First-principles data

Within r²SCAN+rVV10//rev-vdW-DF2, the reaction Ni(tmeda)Cl2* + AlH3* → Ni(tmeda)Cl* + AlH3Cl* on Al-terminated Ni2Al3(10-11) (tmeda: tetramethylethylenediamine) (remark: this method puts whole depositions too far uphill) is found to have a ΔrE for separately adsorbed species of -0.51 eV.